With r2SCAN with spin–orbit coupling, we obtain for Pd14AgZn (space group Amm2) a magnetic anisotropy constant K of 0.080 MJ/m³ and an E_MAE of 0.0085 meV per magnetic atom.
Calculations on WMn3Pd12 (space group P4/mmm) with r2SCAN with spin–orbit coupling yield a magnetic anisotropy constant K of 0.85 MJ/m³, an E_MAE of 0.42 meV per magnetic atom, a μ₀H_K of 3.1 T, a κ (magnetic hardness) of 1.48 and a theoretical limit of the magnetic energy product (BH)_max of 97 kJ/m³.
With r2SCAN with spin–orbit coupling, we obtain for TlPbVBr6 (space group P312) a magnetic anisotropy constant K of -0.19 MJ/m³ and an E_MAE of -0.36 meV per magnetic atom.
Calculations on TiMn5Co6 (space group Immm) with r2SCAN with spin–orbit coupling yield a magnetic anisotropy constant K of 0.018 MJ/m³ and an E_MAE of 0.0014 meV per magnetic atom.
With r2SCAN with spin–orbit coupling, we obtain for VCo2Zn (space group Fm-3m) a magnetic anisotropy constant K of -0.58 MJ/m³ and an E_MAE of -0.085 meV per magnetic atom.
With r2SCAN with spin–orbit coupling, we obtain for MnZrSe4 (space group C2/m) a magnetic anisotropy constant K of 0.038 MJ/m³ and an E_MAE of 0.033 meV per magnetic atom.
With r2SCAN with spin–orbit coupling, we obtain for Mn2Pd9Ga (space group P4/mmm) a magnetic anisotropy constant K of 0.20 MJ/m³, an E_MAE of 0.11 meV per magnetic atom, a μ₀H_K of 0.78 T, a κ (magnetic hardness) of 0.78 and a theoretical limit of the magnetic energy product (BH)_max of 83 kJ/m³.
With r2SCAN with spin–orbit coupling, we obtain for Ni5As (space group C2/m) a magnetic anisotropy constant K of 0.52 MJ/m³, an E_MAE of 0.043 meV per magnetic atom, a μ₀H_K of 3.7 T, a κ (magnetic hardness) of 2.28 and a theoretical limit of the magnetic energy product (BH)_max of 25 kJ/m³.
With r2SCAN with spin–orbit coupling, we obtain for ZrRu2 (space group Fd-3m) a magnetic anisotropy constant K of -0.40 MJ/m³ and an E_MAE of -0.081 meV per magnetic atom.
With r2SCAN with spin–orbit coupling, we obtain for Fe2Rh3Si (space group Cmmm) a magnetic anisotropy constant K of 0.13 MJ/m³, an E_MAE of 0.032 meV per magnetic atom, a μ₀H_K of 0.27 T, a κ (magnetic hardness) of 0.34 and a theoretical limit of the magnetic energy product (BH)_max of 204 kJ/m³.
Calculations on LaFeO2(O2) (space group P-1) with r2SCAN with spin–orbit coupling yield a magnetic anisotropy constant K of 0.65 MJ/m³ and an E_MAE of 0.32 meV per magnetic atom.
With r2SCAN with spin–orbit coupling, we obtain for Ca2CoIrN2 (space group Pmmm) a magnetic anisotropy constant K of 0.71 MJ/m³ and an E_MAE of 0.42 meV per magnetic atom.
With r2SCAN with spin–orbit coupling, we obtain for Pb2MnV2O8(OH) (space group P21/m) a magnetic anisotropy constant K of 0.067 MJ/m³, an E_MAE of 0.081 meV per magnetic atom, a μ₀H_K of 0.70 T, a κ (magnetic hardness) of 1.21 and a theoretical limit of the magnetic energy product (BH)_max of 11 kJ/m³.
Calculations on CaRhIrO6 (space group P-31c) with r2SCAN with spin–orbit coupling yield a magnetic anisotropy constant K of 9.41 MJ/m³ and an E_MAE of 3.4 meV per magnetic atom.
With r2SCAN with spin–orbit coupling, we obtain for FeON (space group I4/mmm) a magnetic anisotropy constant K of 0.42 MJ/m³ and an E_MAE of 0.083 meV per magnetic atom.
With r2SCAN with spin–orbit coupling, we obtain for Fe3Ni13 (space group P-6m2) a magnetic anisotropy constant K of 0.17 MJ/m³, an E_MAE of 0.012 meV per magnetic atom, a μ₀H_K of 0.35 T, a κ (magnetic hardness) of 0.37 and a theoretical limit of the magnetic energy product (BH)_max of 251 kJ/m³.
With r2SCAN with spin–orbit coupling, we obtain for 1T-CrS2 a magnetic anisotropy constant K of -0.032 MJ/m³ and an E_MAE of -0.010 meV per magnetic atom.
With r2SCAN with spin–orbit coupling, we obtain for Fe3Co7 (space group C2/m) a magnetic anisotropy constant K of 0.17 MJ/m³, an E_MAE of 0.012 meV per magnetic atom, a μ₀H_K of 0.19 T, a κ (magnetic hardness) of 0.20 and a theoretical limit of the magnetic energy product (BH)_max of 317 kJ/m³. In the lab, Fe0.3Co0.7 (alloy) shows a magnetic anisotropy constant of -0.0433 MJ/m³ (293 K, K1).
With r2SCAN with spin–orbit coupling, we obtain for Nb2Co2Zn (space group P4/mbm) a magnetic anisotropy constant K of 0.21 MJ/m³ and an E_MAE of 0.046 meV per magnetic atom.
Calculations on Rh2MnAl (space group Fm-3m) with r2SCAN with spin–orbit coupling yield a magnetic anisotropy constant K of 0.78 MJ/m³ and an E_MAE of 0.27 meV per magnetic atom.
With r2SCAN with spin–orbit coupling, we obtain for Rh2CrGa (space group Fm-3m) a magnetic anisotropy constant K of 0.057 MJ/m³ and an E_MAE of 0.019 meV per magnetic atom.
With r2SCAN with spin–orbit coupling, we obtain for V6Ni7 (space group R-3m) a magnetic anisotropy constant K of 0.19 MJ/m³, an E_MAE of 0.089 meV per magnetic atom, a μ₀H_K of 1.6 T, a κ (magnetic hardness) of 1.69 and a theoretical limit of the magnetic energy product (BH)_max of 16 kJ/m³.
With r2SCAN with spin–orbit coupling, we obtain for CoNi14Rh (space group Amm2) a magnetic anisotropy constant K of 0.38 MJ/m³, an E_MAE of 0.027 meV per magnetic atom and a μ₀H_K of 1.1 T.
With r2SCAN with spin–orbit coupling, we obtain for MnFe2Ga3 (space group Cmmm) a magnetic anisotropy constant K of 0.024 MJ/m³ and an E_MAE of 0.0039 meV per magnetic atom.
With r2SCAN with spin–orbit coupling, we obtain for Zr6CoPd (space group I4/mmm) a magnetic anisotropy constant K of -0.073 MJ/m³ and an E_MAE of -0.075 meV per magnetic atom.
With r2SCAN with spin–orbit coupling, we obtain for MgMnRh4Ga2 (space group P4/mmm) a magnetic anisotropy constant K of 0.40 MJ/m³ and an E_MAE of 0.28 meV per magnetic atom.
With r2SCAN with spin–orbit coupling, we obtain for Fe2MnAl (space group P4/mmm) a magnetic anisotropy constant K of -1.17 MJ/m³ and an E_MAE of -0.13 meV per magnetic atom.
Calculations on V4Ga3 (space group I4/mmm) with r2SCAN with spin–orbit coupling yield a magnetic anisotropy constant K of 0.092 MJ/m³ and an E_MAE of 0.015 meV per magnetic atom.
Calculations on Sc8CoPt2 (space group C2/m) with r2SCAN with spin–orbit coupling yield a magnetic anisotropy constant K of 0.16 MJ/m³ and an E_MAE of 0.22 meV per magnetic atom.
Calculations on YFe2Al3 (space group Cmcm) with r2SCAN with spin–orbit coupling yield a magnetic anisotropy constant K of 0.022 MJ/m³, an E_MAE of 0.0069 meV per magnetic atom, a μ₀H_K of 0.13 T, a κ (magnetic hardness) of 0.39 and a theoretical limit of the magnetic energy product (BH)_max of 31 kJ/m³.
With r2SCAN with spin–orbit coupling, we obtain for CrNbO4 (space group P2/c) a magnetic anisotropy constant K of 0.0082 MJ/m³ and an E_MAE of 0.0033 meV per magnetic atom.
With r2SCAN with spin–orbit coupling, we obtain for LaFeSi2 (space group Cmcm) a magnetic anisotropy constant K of 0.15 MJ/m³ and an E_MAE of 0.070 meV per magnetic atom.